DFT results

[DFT (r2SCAN)] Mn₂NiGe in F4̄3m: calculated bandgap energy = 0.00 eV
[r2SCAN+rVV10] KHgPuSe₃ in Cmcm: calculated bandgap energy = 0.57 eV
[DFT (r2SCAN)] Sc₅Mg₂Pt₂In in P4/mbm: calculated bandgap energy = 0.00 eV
[DFT (r2SCAN)] PdAgZn₁₄ in P4/mmm: calculated bandgap energy = 0.00 eV
[DFT (r2SCAN)] LiLa₂MnSe₅ in Cmc2₁: calculated bandgap energy = 0.21 eV
[DFT (r2SCAN)] La₂H₂TeSe in P3̄m1: calculated bandgap energy = 2.22 eV
[hybrid DFT (HSE06)] KFeBP₂O₈(OH) in P2₁/c: calculated bandgap energy = 4.19 eV
[DFT (r2SCAN)] EuRh2P2 in I4/mmm: calculated bandgap energy = 0.00 eV
[hybrid DFT (HSE06)] francisite (BiCu₃O₂(SeO₃)₂Cl): calculated bandgap energy = 3.27 eV
[r2SCAN+rVV10] Rb₂AgCaBr₆ in P4/mmm: calculated bandgap energy = 0.00 eV
[DFT (r2SCAN)] ZrTi₃Fe₄ in P4/mmm: calculated bandgap energy = 0.00 eV
[hybrid DFT (HSE06)] Y₆CrSi₂S₁₄ in P1: calculated bandgap energy = 1.70 eV
[hybrid DFT (HSE06)] Hf4ZrC5 in I4/m: calculated bandgap energy = 0.00 eV
[hybrid DFT (HSE06)] Sr₃MgV₂O₉ in P3̄m1: calculated bandgap energy = 2.58 eV
[hybrid DFT (HSE06)] Na₃CeV₂Se₆ in C2/m: calculated bandgap energy = 1.57 eV
[hybrid DFT (HSE06)] Sr₃Ti₅O₁₂ in C2/c: calculated bandgap energy = 2.37 eV
[r2SCAN+rVV10] Ba₂AsS₃Br in Pnma: calculated bandgap energy = 2.83 eV
[DFT (r2SCAN)] Sc4PdGa3 in P4/mmm: calculated bandgap energy = 0.00 eV
[r2SCAN+rVV10] Sr₄SiAs₄ in P4̄3n: calculated bandgap energy = 1.41 eV
[DFT (r2SCAN)] Ca4CmO(BO3)3 in Cm: calculated bandgap energy = 4.11 eV
[DFT (r2SCAN)] Y₂Zn₅In in Cmcm: calculated bandgap energy = 0.00 eV
[DFT (r2SCAN)] Rh₃GeB in P4/mbm: calculated bandgap energy = 0.00 eV
[hybrid DFT (HSE06)] HgGa4P4Se in R3m: calculated bandgap energy = 1.64 eV
[DFT (r2SCAN)] RaPtO₃ in P6₃mc: calculated bandgap energy = 2.38 eV
[hybrid DFT (HSE06)] KAl3Ge2O9 in P63/mmc: calculated bandgap energy = 5.79 eV
[DFT (r2SCAN)] Pu2Cl3F2 in C2/m: calculated bandgap energy = 0.14 eV
[hybrid DFT (HSE06)] Sm(IO₃)₃·2H₂O in P1̄ (remark: 4f levels left out): calculated bandgap energy = 5.12 eV
[hybrid DFT (HSE06)] Ag₄Mg₂F₉ in C2/c: calculated bandgap energy = 0.00 eV
[hybrid DFT (HSE06)] C₁₄H₁₃O₅P in P1̄: calculated bandgap energy = 3.73 eV
[DFT (r2SCAN)] TlCrO₄F in C2/m: calculated bandgap energy = 2.23 eV
[r2SCAN+rVV10] RhSnTe₄ in C2/m: calculated bandgap energy = 0.00 eV
[hybrid DFT (HSE06)] C12H8Br2N4Ni in Fdd2: calculated bandgap energy = 3.02 eV